With r2SCAN+rVV10, we obtain for the 180° domain wall on (31-40) in wurtzite CuBr (an IDB* with a kink every 3½ cells, whose step moves those kinks, at +3% biaxial strain across the polar axis) (remark: not checked against measurements) a domain-wall energy of 18.4 mJ/m², a domain-wall migration barrier per unit area of 20.4 mJ/m², a critical field for barrierless motion of the entire domain wall at 0 K of 19 MV/cm and a domain-to-domain polarization change, ΔP of 53.6 μC cm⁻².

With ωB97X-D3(BJ), we obtain for gaseous Ta(SiH3)Cl4⁻ (doublet, anion of: tetrachloro(silyl)tantalum) a d(Ta–Si) of 2.579 Å, a minimum Ta–Cl distance between central atom and ligand of 2.334 Å, a maximum Ta–Cl distance (central atom to ligand) of 2.404 Å, a smallest angle between two Ta–Cl bonds at the same Ta atom of 90 degrees, a widest Cl–Ta–Cl angle of 179 degrees and a smallest angle between Ta–Cl and Ta–Si bonds at the same Ta atom of 87 degrees.

With r2SCAN, we obtain for an In atom (bonded to 5 O; to 6 O without the defect; 2.39 Å from the defect) at an O vacancy (charge 0; the missing O was bonded to 2 In, 1 Ga and 1 Zn; nearest metals Zn at 1.4 Å, In at 2.3 Å, In at 2.4 Å, Ga at 2.4 Å and Zn at 3.5 Å) in amorphous In-Ga-Zn-O (In:Ga:Zn = 2:1:1) (remark: such values missed their lab check, which had only other elements; a learned potential made the glass; it may ionize in a larger cell) a ¹¹⁵In quadrupolar coupling constant C_Q of 152 MHz and an asymmetry parameter η of the electric field gradient tensor of 0.42.

With PBEsol, we obtain for the band of the Si-Si stretch of Si bonded to two Cl and two Si (mixed with the symmetric Si-Cl stretch of Cl bonded to Si; the higher in wavenumber of 2 such; one mode per cell) at the reacting site after the step SiCl2(g) → SiCl2* (at the two atoms of one dimer (bare Si and bare Si)) on bare Si(001)-2×1 (2.4 nm² surface cell) (remark: the product may have lower forms) an average length of the bonds undergoing the stretching vibration of 2.326 Å.

With ωB97M-V//ωB97X-D3(BJ), we obtain for the gas-phase dissociation SnH3F⁻ → SnH2F⁻ + H (remark: not checked against measurements) a reaction energy for dissociation at 0 K of 1.02 eV.

With r2SCAN-D4/SMD//B3LYP-D4 with no outer waters, we obtain for the aqueous conversion of [Hf(H3SiO4)(OH)(H2O)5]²⁺ (distorted pentagonal bipyramidal, singlet, ligand bound by 1 O, protonated at O ×3) to [Hf(H3SiO4)(OH)(H2O)6]²⁺ (dodecahedral, singlet, ligand bound by 1 O, protonated at O ×3) (balanced by liquid water; ligand, in any protonation state: silicate) (remark: not checked against measurements) a standard Gibbs free energy change at 25 °C of 8.1 kJ mol⁻¹.

With r2SCAN+rVV10 + SOC, we obtain for substitutional F on the O site in freestanding SnO monolayer (remark: such values missed their lab check) a trap level Et − Ev (+/0) of 1.91 eV, a donor ionization energy (+/0) of 1.49 eV, a charge-state transition energy E(+1/0) on the absolute vacuum scale of -3.95 eV, an acceptor ionization energy (0/-) of 2.70 eV, a trap depth Ec − Et (0/-) of 0.71 eV and a charge-state transition energy E(0/-1) on the absolute vacuum scale of -3.16 eV.

With r2SCAN+rVV10, we obtain for wurtzite ZnO with germanium substituted on 4.17% of cation sites and a compensating cation-vacancy concentration of 4.17% of cation sites (cell and ions relaxed to zero stress, one Zn44Ge2O48 SQS cell, single ferroelectric domain) (remark: this method missed its lab check) a d33 of 13.9 pm/V, a d31 of -6.9 pm/V, a d15 of -14.6 pm/V and a substrate-clamped piezoelectric response d33,f along c of 6.86 pm/V.